Computed values

Ti3NbAl4 (space group C2, monoclinic) was studied in GGA-PBEsol, where its isotropic shear modulus μ (Hill approximation) equals 70.58 GPa, its Hill Young's modulus E_H equals 178.3 GPa, its ν (Hill average) equals 0.263, its v_L (polycrystal) equals 7.026 km s⁻¹, its transverse elastic wave velocity in the polycrystal equals 3.985 km s⁻¹ and its Debye temperature (elastic) equals 522.6 K.
Nb2VW (space group Fm-3m, cubic) was studied in PET-OMat-S (machine-learned potential), where its isotropic shear modulus μ (Hill approximation) equals 23.54 GPa, its Hill Young's modulus E_H equals 67.83 GPa, its elastic stiffness constant C11 equals 265.1 GPa, its elastic stiffness constant C12 equals 155.0 GPa, its elastic stiffness constant C44 equals 12.21 GPa and its ν (Hill average) equals 0.441.
Within SevenNet-l3i5 (machine-learned potential), Ge5STe4 (space group C2/m) is found to have an isotropic shear modulus μ (Hill approximation) of 27.95 GPa, a Hill Young's modulus E_H of 70.30 GPa, a ν (Hill average) of 0.257, a v_L (polycrystal) of 3.819 km s⁻¹, a transverse elastic wave velocity in the polycrystal of 2.183 km s⁻¹ and a Debye temperature (elastic) of 244.9 K.
Within PET-OMAD-S+D3(BJ) (machine-learned potential), KNaCu2Se2 (space group P-3m1, trigonal) is found to have an isotropic shear modulus μ (Hill approximation) of 29.19 GPa, a Hill Young's modulus E_H of 72.63 GPa, an elastic stiffness constant C11 of 134.3 GPa, an elastic stiffness constant C12 of 53.24 GPa, an elastic stiffness constant C13 of 22.10 GPa and an elastic stiffness constant C33 of 43.07 GPa.
In2Al2SSe3 (space group Cm, monoclinic) was studied in PET-OMat-S+D3(BJ) (machine-learned potential), where its isotropic shear modulus μ (Hill approximation) equals 15.32 GPa, its Hill Young's modulus E_H equals 38.71 GPa, its highest phonon frequency at q = 0 for the cell used in the calculation equals 377.0 cm⁻¹ and its ν (Hill average) equals 0.264.
Within PET-OMAD-S (machine-learned potential), Al2NP (space group P-4m2, tetragonal) is found to have an isotropic shear modulus μ (Hill approximation) of 65.60 GPa, a Hill Young's modulus E_H of 167.1 GPa, an elastic stiffness constant C11 of 230.5 GPa, an elastic stiffness constant C12 of 44.23 GPa, an elastic stiffness constant C13 of 96.07 GPa and an elastic stiffness constant C33 of 175.9 GPa.
Within SevenNet-0+D3(BJ) (machine-learned potential), In2Ga2Se2STe (space group Cm, monoclinic) is found to have an isotropic shear modulus μ (Hill approximation) of 12.12 GPa, a Hill Young's modulus E_H of 31.73 GPa, a highest phonon frequency at q = 0 for the cell used in the calculation of 270.2 cm⁻¹, a formation energy referenced to the Cm phases of In2Ga2Se3Te and In2Ga2S3Te of 9.350 meV atom⁻¹ and a ν (Hill average) of 0.309.
Within GGA-PBEsol, CdHgZn2Se4 (space group P-42m, tetragonal) is found to have an isotropic shear modulus μ (Hill approximation) of 20.44 GPa, a Hill Young's modulus E_H of 54.87 GPa, an elastic stiffness constant C11 of 73.15 GPa, an elastic stiffness constant C12 of 48.93 GPa and an elastic stiffness constant C13 of 50.12 GPa.
In5P2N2Sb (space group Cm, monoclinic) was studied in PET-OMat-S (machine-learned potential), where its isotropic shear modulus μ (Hill approximation) equals 29.84 GPa, its Hill Young's modulus E_H equals 77.93 GPa, its highest phonon frequency at q = 0 for the cell used in the calculation equals 476.2 cm⁻¹, its ν (Hill average) equals 0.306, its Vickers hardness H_V from an empirical formula equals 4.505 GPa and its v_L (polycrystal) equals 4.353 km s⁻¹.
Ca2Co2AgAuGe4 (space group C222, orthorhombic) was studied in PET-OMat-S (machine-learned potential) (remark: not the ground state), where its isotropic shear modulus μ (Hill approximation) equals 30.11 GPa, its Hill Young's modulus E_H equals 79.73 GPa, its highest phonon frequency at q = 0 for the cell used in the calculation equals 227.3 cm⁻¹, its formation energy referenced to the I-4m2 phases of CaCoAuGe2 and CaCoAgGe2 equals -0.263 meV atom⁻¹, its ν (Hill average) equals 0.324 and its v_L (polycrystal) equals 4.061 km s⁻¹.
Within PET-MAD-S 1.6 (machine-learned potential), BaLaIr (space group P3m1, trigonal) is found to have an isotropic shear modulus μ (Hill approximation) of 12.86 GPa, a Hill Young's modulus E_H of 33.68 GPa, an elastic stiffness constant C11 of 50.33 GPa, an elastic stiffness constant C12 of 26.28 GPa, an elastic stiffness constant C13 of 15.47 GPa and an elastic stiffness constant C33 of 50.89 GPa.
BaLaSn2O6 (space group Fm-3m, cubic) was studied in SevenNet-l3i5 (machine-learned potential), where its isotropic shear modulus μ (Hill approximation) equals 76.20 GPa, its Hill Young's modulus E_H equals 193.4 GPa, its elastic stiffness constant C11 equals 272.0 GPa, its elastic stiffness constant C12 equals 73.08 GPa, its elastic stiffness constant C44 equals 63.71 GPa and its ν (Hill average) equals 0.269.
K2ThSb2 (space group P-3m1, trigonal) was studied in PET-OMat-S (machine-learned potential), where its isotropic shear modulus μ (Hill approximation) equals 11.40 GPa, its Hill Young's modulus E_H equals 27.91 GPa, its elastic stiffness constant C11 equals 45.55 GPa, its elastic stiffness constant C12 equals 15.88 GPa, its elastic stiffness constant C13 equals 11.45 GPa and its elastic stiffness constant C33 equals 13.74 GPa.
TiNi3Pt (space group Cm, monoclinic) was studied in SevenNet-l3i5 (machine-learned potential), where its isotropic shear modulus μ (Hill approximation) equals 57.90 GPa, its Hill Young's modulus E_H equals 157.6 GPa, its highest phonon frequency at q = 0 for the cell used in the calculation equals 227.5 cm⁻¹, its formation energy referenced to the I4/m phases of TiNi4 and TiPt4 equals -9.846 meV atom⁻¹, its ν (Hill average) equals 0.361 and its v_L (polycrystal) equals 4.906 km s⁻¹.
Within PET-MAD-S 1.6 (machine-learned potential), NaInS (space group Cmcm) is found to have an isotropic shear modulus μ (Hill approximation) of 18.65 GPa, a Hill Young's modulus E_H of 46.71 GPa, a ν (Hill average) of 0.253, a v_L (polycrystal) of 3.877 km s⁻¹, a transverse elastic wave velocity in the polycrystal of 2.231 km s⁻¹ and a Debye temperature (elastic) of 251.9 K.
Mg3CuAg2 (space group P4/mmm, tetragonal) was studied in PET-MAD-S 1.6 (machine-learned potential), where its isotropic shear modulus μ (Hill approximation) equals 30.87 GPa, its Hill Young's modulus E_H equals 80.78 GPa, its elastic stiffness constant C11 equals 88.11 GPa, its elastic stiffness constant C12 equals 61.04 GPa, its elastic stiffness constant C13 equals 62.63 GPa and its elastic stiffness constant C33 equals 83.83 GPa.
Cu2HgGeS2Se2 (space group C2, monoclinic) was studied in PET-OMat-S+D3(BJ) (machine-learned potential), where its isotropic shear modulus μ (Hill approximation) equals 22.88 GPa, its Hill Young's modulus E_H equals 61.73 GPa, its ν (Hill average) equals 0.349, its v_L (polycrystal) equals 4.022 km s⁻¹, its transverse elastic wave velocity in the polycrystal equals 1.938 km s⁻¹ and its Debye temperature (elastic) equals 234.3 K.
YAlN2 (space group P3m1) was studied in PET-OMAD-S (machine-learned potential), where its isotropic shear modulus μ (Hill approximation) equals 27.01 GPa, its Hill Young's modulus E_H equals 75.62 GPa, its elastic stiffness constant C11 equals 177.8 GPa, its elastic stiffness constant C12 equals 82.73 GPa, its elastic stiffness constant C13 equals 103.6 GPa and its elastic stiffness constant C33 equals 202.7 GPa.
Na3HF2 (space group Immm, orthorhombic) was studied in GGA-PBEsol, where its isotropic shear modulus μ (Hill approximation) equals 26.89 GPa, its Hill Young's modulus E_H equals 65.40 GPa, its ν (Hill average) equals 0.216, its v_L (polycrystal) equals 5.634 km s⁻¹ and its transverse elastic wave velocity in the polycrystal equals 3.391 km s⁻¹.
Within PET-OMAD-S (machine-learned potential), Ti3V3C4Si2 (space group P3m1) is found to have an isotropic shear modulus μ (Hill approximation) of 137.7 GPa, a Hill Young's modulus E_H of 336.1 GPa, an elastic stiffness constant C11 of 348.6 GPa, an elastic stiffness constant C12 of 109.9 GPa, an elastic stiffness constant C13 of 133.7 GPa and an elastic stiffness constant C33 of 354.3 GPa.
Ga4PAsSb2 (space group Amm2, orthorhombic) was studied in GGA-PBEsol, where its isotropic shear modulus μ (Hill approximation) equals 36.04 GPa, its Hill Young's modulus E_H equals 90.35 GPa, its ν (Hill average) equals 0.253, its Vickers hardness H_V from an empirical formula equals 5.442 GPa, its v_L (polycrystal) equals 4.555 km s⁻¹ and its transverse elastic wave velocity in the polycrystal equals 2.618 km s⁻¹.
Within r²SCAN, Sn4HgPbS2Te4 (space group Cm, monoclinic) is found to have an isotropic shear modulus μ (Hill approximation) of 12.12 GPa, a Hill Young's modulus E_H of 30.38 GPa, a ν (Hill average) of 0.254, a v_L (polycrystal) of 2.397 km s⁻¹ and a transverse elastic wave velocity in the polycrystal of 1.377 km s⁻¹.
Within MACE-MPA-0+D3(BJ) (machine-learned potential), SiSbTe3 (space group R-3, rhombohedral) is found to have an isotropic shear modulus μ (Hill approximation) of 12.51 GPa, a Hill Young's modulus E_H of 31.36 GPa, an elastic stiffness constant C11 of 49.50 GPa, an elastic stiffness constant C12 of 15.92 GPa, an elastic stiffness constant C13 of 9.35 GPa and an elastic stiffness constant C33 of 30.26 GPa.
KBa2BiO (space group P4/mmm, tetragonal) was studied in MACE-MPA-0 (machine-learned potential), where its isotropic shear modulus μ (Hill approximation) equals 21.07 GPa, its Hill Young's modulus E_H equals 53.29 GPa, its elastic stiffness constant C11 equals 65.04 GPa, its elastic stiffness constant C12 equals 29.77 GPa, its elastic stiffness constant C13 equals 20.89 GPa and its elastic stiffness constant C33 equals 66.92 GPa.